First-principles data

H-covered Ge(001)-2×1, strained by −1.5% in its plane, reaction H* + H* → H2(g) (recombinative desorption) at the two atoms of one dimer (Ge-H and Ge-H), 2.48 nm² cell
functional: RPBE//r2SCAN+rVV10
remark: not checked against measurements
overall reaction energy, products separated: 0.84 eV
E<sub>rxn</sub>, adsorbed final state, no desorption: 0.86 eV
product desorption energy: -0.02 eV

reaction CoCp(CO)2* → Co(cyclo[CCHCHCHCH])(CO)2* + H* on Si-terminated CoSi2(111) precovered with 1.3 Co(Cp) per nm², A = 1.49 nm²
functional: optB88-vdW//rev-vdW-DF2
remark: this method puts whole depositions too far uphill; an adsorbed state may be short-lived
reaction energy for separately adsorbed reactants and products: -0.04 eV